First-principles data

| Crystal | Space group | System | Theory | Result |
|---|---|---|---|---|
| In3Sb2As | P3m1, trigonal | [0001]–[11-20] shear strain: +2.25% | RPBE | E_strain 1.012 meV/atom; stress in shear 0.400 GPa |
| La2FeAlO6 (lanthanum iron aluminum oxide) | P4/mmm, tetragonal | - | rev-vdW-DF2 | total magnetic moment per atom 0.22 μB/atom |
| Ir-Co compound IrCo5 | Amm2, orthorhombic | ε_biax = -2% in the (100) plane | SevenNet-l3i5 (machine-learned potential) | volume per atom 11.3 Å3/atom |
| BaSnO2 | R3m | - | PBE0@PBE | calculated direct gap Eg,dir 3.869 eV |
| Ba3HfZr2O9 (barium hafnium zirconium oxide) | Cmmm, orthorhombic | ε_biax = +1.5% in the (001) plane | PBEsol | first-shell O bond distance (max.) 2.132 Å; perpendicular strain ε⊥ along the (001) normal -0.727 % |
| ThB12 (thorium dodecaboride) | Fm-3m, cubic | +2.4% (111) biaxial strain, out-of-plane dimension fixed | r²SCAN | mean NN distance 1.861 Å; minimum first-shell distance around B 1.759 Å; first-shell B bond distance (max.) 1.852 Å |
| SnSi2O6 | C222, orthorhombic | ε_biax = +3% in the (100) plane | HSE06@PBE | calculated direct gap Eg,dir 4.674 eV |
| TaRuSi (tantalum ruthenium silicide) | Ima2, orthorhombic | ε_biax = +2% in the (001) plane | SevenNet-0 (machine-learned potential) | E_strain 7.138 meV/atom; half-trace of the in-plane stress tensor (compression negative) 2.850 GPa |